DFT results

ZrTiSe4 in C2/m / r2SCAN+D3(BJ) / mean distance from Se to its 3 nearest neighbours 2.621 Å
ZrTiSe2S2 in P21/m, 2 + 2 superlattice / r2SCAN+D3(BJ) / mean distance from Se to its 3 nearest neighbours 2.627 Å / mean distance from S to its 3 nearest neighbours 2.487 Å